v2-sregTM gives the (110) tetragonal Zr$_2$RuPd surface [P4/mmm, #123] (6.8 Å thick) a density of states within about 0.2 eV of the Fermi level of 0.732 states/eV per atom.

DFT-HSE06 gives Fe2Pt2PdMn3 [C2/m] a net moment of 2.49 μB/atom.

DFT (LDA) predicts that a sheet of monoclinic CdClI [P2$_1$/m, #11] (1 layer thick) (remark: doubtful: it includes the strain energy of another functional's geometry) has an energy of formation of -1.01 eV/atom.

SevenNet-0 (machine-learned potential) gives the neutral $\mathrm{Au_{Ag}}$ defect in tetragonal Au$_2$AgCuIn$_2$ [P$\bar{4}$m2, #115] (24-atom cell, chemical potentials of the pure elements) (remark: doubtful: it relaxed to a cell whose proportions differ from the given one's by over 8%) a defect formation energy of -0.18 eV.

DFT-PBEsol predicts that MnNiSn [F-43m] has a volume of 16.1 Å³/atom.

rVV10 gives monoclinic PbMn$_2$I$_6$ [C2/m, #12] a volume of 37.1 Å³/atom.

MACE-MPA-0 (machine-learned potential) gives the neutral $\mathrm{V_{Br}}$ defect in a sheet of YHBrI (36-atom cell, chemical potentials of the pure elements) a defect formation energy of 3.35 eV.

WC gives monoclinic Au$_7$Cd$_3$ [C2/m, #12] a density of states within about 0.4 eV of the Fermi level of 0.289 states/eV per atom.